Simulation summary

Within transition-state theory on rev-vdW-DF2//r2SCAN+rVV10, the etch step *WBr + *Br → WBr2(g) (the W is an adatom, and takes Br from the terrace) on W(110) bearing 3.5 terrace Br per nm² (1.13 nm² cell) (remark: not checked against measurements; a higher saddle may lie on the way; its electronic state is in doubt; the products lie above the transition state) is found to have a log10 of the rate constant of crossing the barrier in s⁻¹ (25 °C) of 6.6, a log10 of the rate constant of crossing the barrier in s⁻¹ (250 °C) of 9.3 and a log10 of the rate constant of crossing the barrier in s⁻¹ (600 °C) of 10.7.